Computed values

Task: estimate the DFT-HSE06 result for the (010) face of sodium thallium arsenide Na2TlAs in #11 (4.5 Å film).
Answer: calculated bandgap 1.01 eV

Task: estimate the DFT-HSE06 result for MgZr3 in Fmmm.
Answer: calculated bandgap 0.00 eV

Task: estimate the DD-RSH-CAM result for the yttrium scandium indium nitride Y3Sc2InN6 in #164.
Answer: calculated max. energy gap near EF 1.491 eV and calculated electronic gap between occupied and empty levels 1.491 eV

Task: estimate the r²SCAN+rVV10 result for the (10-10) surface of delta-Pd2Al3 in P-3m1 (18.2 Å film).
Answer: average DOS within approximately ±0.2 eV of the Fermi level 0.263 states/eV per atom

Task: estimate the PET-OMAD-S (machine-learned potential) result for the yttrium hafnium nitride Y5HfN6 in #12.
Answer: heat of formation -1.93 eV/atom

Q: What does DFT-r2SCAN give for La_Ca in Ca2Pd4Ge3Si in #21 (1 in 6)?
A: The substitution energy is -0.90 eV.

Q: What does DFT-HSE06 give for neutral V_Br in barium calcium bromide BaCa2Br6 in #162 (27-atom cell)?
A: The calculated max. energy gap near EF is 3.871 eV, the calculated electronic gap between occupied and empty levels is 1.007 eV, the total spin magnetic moment of the cell is 1 μB and the highest spin moment of any atom is 0.064 μB.

Task: estimate the r²SCAN+rVV10 result for cubic Laves phase LaCo2.
Answer: net magnetization 0.51 μ_B/atom

Task: estimate the DFT-HSE06 result for Zr2TiAl intermetallic in #225.
Answer: net magnetization 0.66 μ_B/atom

Task: estimate the DFT-HSE06 result for Sb_P (site 1 of 8) in indium aluminum phosphide In3Al5P8 in #160 (1 in 24).
Answer: calculated max. energy gap near EF 1.414 eV and calculated electronic gap between occupied and empty levels 1.414 eV

Experimentally, undoped MgCu2SiS4 (orthorhombic, Pmn21) has a band gap of 3.2 eV.
Task: estimate the B1WC result for Se_Si in MgCu2SiS4 in #31 (1 in 4).
Answer: calculated max. energy gap near EF 1.805 eV and calculated electronic gap between occupied and empty levels 1.805 eV

Q: What does DFT-PBEsol give for silicon(IV) oxide in #1?
A: The a is 4.930 Å, the b-axis length is 7.100 Å and the cell length c is 7.108 Å.

Q: What does DFT-r2SCAN give for BiSbGa2O6 in #8?
A: The average electron effective mass is 0.43 m_e.

Q: What does HISS give for Hf9Zr3N5F in #8 (middle pair)?
A: The average DOS within approximately ±0.4 eV of the Fermi level is 0.326 states/eV per atom.

Q: What does DFT-PBEsol give for the (100) surface of KCaAs in P4/nmm (12.7 Å film)?
A: The conduction band minimum below the vacuum level is 2.51 eV.

Q: What does DFT-PBEsol give for Y3SeS2 in #164?
A: The average DOS within approximately ±0.4 eV of the Fermi level is 0.465 states/eV per atom.

Q: What does PBEsol+DMFT give for Nb2AlC MAX phase in P63/mmc?
A: The largest local d moment surviving at long times in the paramagnet is 0.066 μB and the largest instantaneous d-shell magnetic moment is 1.695 μB.

Q: What does DFT-r2SCAN give for Mn3FeB2C2 in #6?
A: The net magnetization is 1.43 μ_B/atom.

Q: What does DFT-PBEsol give for Pb_In (site 3 of 6) in In3N2P in #156 (1 in 18)?
A: The average DOS within approximately ±0.4 eV of the Fermi level is 0.116 states/eV per atom.

Task: estimate the SevenNet-0 (machine-learned potential) result for the (110) face of indium aluminum sulfide InAlS2 in #12 (15.2 Å film).
Answer: specific surface energy 0.38 J/m²

Q: What does optB88-vdW give for a free-standing 2D crystal of niobium tin selenide NbSnSe4 in #12 (2 layers) (remark: doubtful)?
A: The WF is 5.81 eV.

Q: What does DFT-PBEsol give for Mg2CdHgTe2Se2 in #1?
A: The heat of formation is -0.66 eV/atom.

Task: estimate the TM result for the In4S3Se3(100) surface in #5 (4.9 Å film).
Answer: calculated bandgap 0.93 eV

Q: What does PBE0@PBE give for a free-standing 2D crystal of tetragonal bismuthyl chloride (1 layer)?
A: The IP is 8.50 eV.

Task: estimate the MS1 result for the GeSi4(001) surface in #141 (20.5 Å film, hydrogen-capped).
Answer: IP 5.03 eV

Q: What does DFT-HSE06 give for neutral Pd_Mg in MgZrPdCu intermetallic in #216 (32-atom cell)?
A: The average DOS within approximately ±0.4 eV of the Fermi level is 0.588 states/eV per atom.

Q: What does DFT-PBEsol give for the tantalum aluminum fluoride TaAlF5 in #12 (remark: doubtful: it relaxed to a cell whose proportions differ from the given one's by over 8%)?
A: The calculated bandgap is 0.00 eV.

Q: What does HSEsol give for the (110) face of vanadium chromium gallium selenide V2Cr2GaSe8 in #44 (15.1 Å film) (remark: doubtful: this k-mesh is coarse for a metal)?
A: The conduction band minimum below the vacuum level is 5.01 eV.

Task: estimate the DFT-r2SCAN result for the indium aluminum nitride In3AlN4 in #7.
Answer: calculated max. energy gap near EF 0.805 eV and calculated electronic gap between occupied and empty levels 0.805 eV

Task: estimate the DFT-r2SCAN result for the (010) face of rubidium barium tin selenide Rb2BaSn2Se4 in #12 (8.5 Å film).
Answer: average nearest-neighbor distance ⟨dNN⟩ 2.801 Å, separation of the film's two opposite outermost atomic planes 9.000 Å and shortest interatomic distance 2.531 Å

Task: estimate the DFT-r2SCAN result for the (11-20) face of CoNiCu3 intermetallic in #160 (3.7 Å film).
Answer: net magnetization 0.54 μ_B/atom

Task: estimate the DFT (LDA) result for neutral V_Ni in Sc2NiGa intermetallic in #123 (32-atom cell, from the pure elements) (remark: doubtful: it includes the strain energy of another functional's geometry).
Answer: ΔEf 1.44 eV